At the GGA-PBEsol level, TaTiCo2 [Pmmm] (superlattice period 3 + 3) (remark: doubtful) shows a net magnetic moment μ of 0.23 μ_B/atom.
At the GGA-PBEsol level, Mn2Al4GaGe [P-6m2] (superlattice period 1 + 1) shows a volume per atom of 14.3 Å³/atom.
According to LDA, Sn2Sb2O4ICl [Amm2] has a harmonic average of the effective mass of holes over crystal directions of 5.288 m_e.
According to PET-OMat-S (machine-learned potential), Gd2VAsO8 [I-4m2] (superlattice period 1 + 1) has a Hill-averaged shear modulus GH of 47.33 GPa, a Young's modulus (Voigt–Reuss–Hill average) of 125.0 GPa, a frequency of the highest optical mode at Γ in the computed cell of 854.5 cm⁻¹, a Poisson's ratio (Voigt–Reuss–Hill average) of 0.320, an aggregate compressional wave velocity VP of 5.673 km s⁻¹ and a polycrystalline shear wave velocity of 2.918 km s⁻¹.
At the LDA (VWN) level, LaZrCo2Ge2 [P-3m1] shows a density of states within about 0.4 eV of the Fermi energy of 0.679 states/eV per atom.
At the HSE level, RhAuCd2In2 [P4/mmm] (superlattice period 2 + 2) shows a density of states within about 0.4 eV of the Fermi energy of 0.396 states/eV per atom.
At the rVV10 level, FeCoSi [Pnma] (remark: doubtful: it includes the strain energy of another functional's geometry) shows an enthalpy of formation of -0.29 eV atom⁻¹.
At the GGA-PBEsol level, ScNbN2 [P63/mmc] shows a calculated band gap of 0.00 eV.